Simulation summary

When TaSiC2 in P63mc is calculated with PBE, the density of electronic states g(E) within roughly 0.4 eV on either side of the Fermi level is 0.276 states/eV per atom.
We ran PBEsol on Heusler SnFe2Ti(110) surface in Fm-3m (4.2 Å film) (remark: doubtful) and found that its vacuum work function is 4.2 eV.
We ran PBEsol on Co2CaAs2 in I4/mmm (remark: doubtful: the average over energy may be far from the value at the Fermi level itself, and can even change the other way) and found that its spin polarization P close to the Fermi level is 6.06 %.
We ran optB88-vdW on a neutral In interstitial in wurtzite InN in P63mc (36-atom cell, In-rich) (remark: doubtful: it includes the strain energy of another functional's geometry) and found that its defect formation energy is 6.7 eV.